{"compound": "Lu6Ir2Al", "space_group": "Immm, no. 71", "method": "r2SCAN", "volume [Å^3/atom]": 24}